Within r²SCAN, tetragonal NbMo₂ (#123) is found to have a phonon resistivity ρ_ph perpendicular to c at T = 300 K of 4.694 uOhm cm, a c-axis ρ_e-ph at 300 K of 5.489 uOhm cm, an electron-phonon coupling strength λ of 0.273 and a 300 K electron mean free path of 16.91 nm. YHfP2 (R-3m) was studied in r²SCAN, where its phonon resistivity ρ_ph perpendicular to c at T = 300 K equals 18.56 uOhm cm, its c-axis ρ_e-ph at 300 K equals 18.86 uOhm cm, its electron-phonon coupling strength λ equals 0.381 and its 300 K electron mean free path equals 7.895 nm. Within r²SCAN, tetragonal MgY₂Cu (#123) (remark: doubtful) is found to have a phonon resistivity ρ_ph perpendicular to c at T = 300 K of 31.93 uOhm cm. Within r²SCAN, tetragonal MgHfZn (#129) is found to have a phonon resistivity ρ_ph perpendicular to c at T = 300 K of 25.14 uOhm cm, a c-axis ρ_e-ph at 300 K of 49.74 uOhm cm, an electron-phonon coupling strength λ of 0.546 and a 300 K electron mean free path of 4.783 nm. tetragonal CaAlSi (#109) was studied in r²SCAN, where its phonon resistivity ρ_ph perpendicular to c at T = 300 K equals 70.95 uOhm cm, its c-axis ρ_e-ph at 300 K equals 78.27 uOhm cm, its electron-phonon coupling strength λ equals 0.929 and its 300 K electron mean free path equals 2.818 nm. Within r²SCAN, trigonal YSc₂S₃ (#164) (remark: doubtful) is found to have a phonon resistivity ρ_ph perpendicular to c at T = 300 K of 33.25 uOhm cm, a c-axis ρ_e-ph at 300 K of 31.07 uOhm cm, an electron-phonon coupling strength λ of 0.799 and a 300 K electron mean free path of 3.122 nm. Within r²SCAN, Mg3Pd4In2 (P-3m1) (on the lattice of Mg3Pd4Al2) is found to have a phonon resistivity ρ_ph perpendicular to c at T = 300 K of 6.036 uOhm cm, a c-axis ρ_e-ph at 300 K of 11.07 uOhm cm, an electron-phonon coupling strength λ of 0.301 and a 300 K electron mean free path of 15.75 nm. tetragonal LaCu₂GaGe (#107) was studied in r²SCAN, where its phonon resistivity ρ_ph perpendicular to c at T = 300 K equals 16.24 uOhm cm, its c-axis ρ_e-ph at 300 K equals 11.77 uOhm cm, its electron-phonon coupling strength λ equals 0.355 and its 300 K electron mean free path equals 9.944 nm. Within PBEsol, hexagonal NiNbP₂ (#194) (on the lattice of NiMoP2) is found to have a phonon resistivity ρ_ph perpendicular to c at T = 300 K of 18.12 uOhm cm, a c-axis ρ_e-ph at 300 K of 8.566 uOhm cm, an electron-phonon coupling strength λ of 0.287 and a 300 K electron mean free path of 10.51 nm. Ta4GaSiN2 (P-6m2) was studied in r²SCAN (remark: doubtful), where its phonon resistivity ρ_ph perpendicular to c at T = 300 K equals 66.51 uOhm cm, its c-axis ρ_e-ph at 300 K equals 299.0 uOhm cm, its electron-phonon coupling strength λ equals 1.205 and its 300 K electron mean free path equals 1.826 nm. Within r²SCAN, rhombohedral CaPdCuGa (#160) is found to have a phonon resistivity ρ_ph perpendicular to c at T = 300 K of 9.743 uOhm cm, a c-axis ρ_e-ph at 300 K of 40.75 uOhm cm, an electron-phonon coupling strength λ of 0.522 and a 300 K electron mean free path of 8.053 nm. Within r²SCAN, trigonal RuNi (#156) is found to have a phonon resistivity ρ_ph perpendicular to c at T = 300 K of 18.20 uOhm cm, a c-axis ρ_e-ph at 300 K of 32.04 uOhm cm, an electron-phonon coupling strength λ of 0.605 and a 300 K electron mean free path of 3.039 nm.